Simulation summary

## lithium tantalate (LiTaO3) (space group R3c, #161), LiNbO3 prototype, [0001] tensile loading, all other stresses zero
r²SCAN results
remark: on a k-mesh that may miss the band edges
calculated band-gap energy at 12.5% tensile elongation: 4.23 eV

## silicon (Si) (space group Fd-3m, #227), biaxial tension, εxx = εyy, σzz = 0, z ⊥ (111)
HSE06 on r2SCAN geometries results
remark: on a coarse k-mesh that may miss the band edges
bandgap at the r2SCAN peak stress: 0.00 eV

## gallium(III) arsenide (GaAs) (space group F-43m, #216), ordered alloy formed by replacing 1 out of every 8 Ga atoms with C, charge-neutral Ga7CAs8 cell with F-43m symmetry, under [111] uniaxial tensile stress, remaining stresses zero
r²SCAN results
remark: the structure may change to another form before the highest stress; run without spin, though a magnetic state lies lower at the highest stress; on a coarse k-mesh that may miss the band edges
E_LUMO − E_HOMO at the r²SCAN σ_max (0 in case of carrier doping by the impurity): 0.00 eV

## aluminum nitride (AlN) (space group P6_3mc, #186), ordered alloy formed by replacing 1 out of every 8 Al atoms with Zn, wurtzite-type, uncharged Al7ZnN8 cell in space group P3m1, under pure shear stress along [-12-10] on (10-10), remaining stresses relaxed
r²SCAN results
remark: on a k-mesh that may miss the band edges
calculated E_LUMO − E_HOMO (shear strain = 17.5%, zero if carrier-doped by the guest): 0.00 eV
calculated E_LUMO − E_HOMO (shear strain = 21%, zero if carrier-doped by the guest): 0.00 eV
calculated E_LUMO − E_HOMO (shear strain = 23.3%, zero if carrier-doped by the guest): 0.00 eV
calculated E_LUMO − E_HOMO (shear strain = 24.5%, zero if carrier-doped by the guest): 0.00 eV
calculated E_LUMO − E_HOMO (shear strain = 26.2%, zero if carrier-doped by the guest): 0.00 eV
calculated E_LUMO − E_HOMO (shear strain = 28%, zero if carrier-doped by the guest): 0.00 eV